Simulation summary

Compound & Space group & System & Method & Remark & Result \\
\hline
rhombohedral Y3TaCo8 & R3m & - & mBEEF & - & density of states N(E) averaged over approximately EF ± 0.4 eV 0.617 states/eV per atom; degree of spin polarisation around EF -13.47 %; maximum local spin moment 1.168 μ_B \\
tetragonal Fe2Pd3Au & P4/mmm & no spin & PBEsol & - & density of states N(E) averaged over approximately EF ± 0.4 eV 1.873 states/eV per atom \\
rhombohedral Mn3Cr5Fe3Si5 & R3m & +3% biaxial strain in the (0001) plane & PBEsol & doubtful: the cells may be in different spin or electronic states, so their differences needn't come from the stated change & density of states N(E) averaged over approximately EF ± 0.4 eV 0.892 states/eV per atom \\
Ag2FeSiS4 & Pc & spins parallel & GAM & - & density of states N(E) averaged over approximately EF ± 0.4 eV 0.308 states/eV per atom; degree of spin polarisation around EF -99.92 %; maximum local spin moment 3.291 μ_B \\
tetragonal CrPt6Cu & P4/mmm & P4/mmm order with 33% unlike pairs & LDA & - & density of states N(E) averaged over approximately EF ± 0.4 eV 1.054 states/eV per atom; degree of spin polarisation around EF 28.71 %; maximum local spin moment 1.990 μ_B \\
CoAu2SnIn & P3m1 & spins alternating (10-11) planes & r²SCAN & - & density of states N(E) averaged over approximately EF ± 0.4 eV 0.405 states/eV per atom; maximum local spin moment 1.508 μ_B \\
BaSrGa2 & P21/m & - & AM05 & - & density of states N(E) averaged over approximately EF ± 0.4 eV 0.763 states/eV per atom \\
ZrTaV2GeSi & Pm & - & optB88-vdW & - & density of states N(E) averaged over approximately EF ± 0.4 eV 0.507 states/eV per atom \\
cubic BaCrF6 & Fm-3m & spins up-up-down & LDA & - & density of states N(E) averaged over approximately EF ± 0.4 eV 0.523 states/eV per atom; degree of spin polarisation around EF 33.18 %; maximum local spin moment 1.567 μ_B \\
Mg2Ni10As3P & C2 & - & HSEsol & - & density of states N(E) averaged over approximately EF ± 0.4 eV 0.389 states/eV per atom \\
monoclinic Y3Sc2SiTe5 & C2/m & -0.8% biaxial strain in the (010) plane & PBEsol & - & density of states N(E) averaged over approximately EF ± 0.4 eV 0.282 states/eV per atom; strain-induced change in total energy 1.594 meV per atom; ⟨σ∥⟩ (tension positive) -1.173 GPa \\
hexagonal Zr3TiSb2As2 & P-6m2 & - & LDA & - & density of states N(E) averaged over approximately EF ± 0.4 eV 0.397 states/eV per atom \\
cubic FeIr3 & Pm-3m & +1.6% uniaxial strain along [001] & r²SCAN & - & density of states N(E) averaged over approximately EF ± 0.4 eV 0.942 states/eV per atom; maximum local spin moment 3.199 μ_B; strain-induced change in total energy 2.978 meV per atom; tension-positive uniaxial stress 4.320 GPa \\
InGaAs2 & Fd-3m & - & LDA & - & density of states N(E) averaged over approximately EF ± 0.4 eV 0.546 states/eV per atom \\
rhombohedral Cr3Te4 & R-3 & - & BEEF-vdW & - & density of states N(E) averaged over approximately EF ± 0.4 eV 0.640 states/eV per atom \\
trigonal NiSb4Te7 & P-3m1 & - & LDA & doubtful: the average over energy may be far from the value at the Fermi level itself, and can even change the other way & density of states N(E) averaged over approximately EF ± 0.4 eV 0.459 states/eV per atom \\